Calculated properties

ordered Sn0.25Si0.75 in R3m was studied in HSE06, where its calculated minimum direct band gap equals 0.639 eV.

SnCdCs2I6 in Fm-3m was studied in HSE06, where its calculated minimum direct band gap equals 1.992 eV.

Within LDA, TiSi3C4 in Pmm2 ((001) plane strained biaxially by -0.5%) is found to have a calculated minimum direct band gap of 1.446 eV.

GaCuC4N4 in P-43m was studied in LDA, where its calculated minimum direct band gap equals 3.326 eV.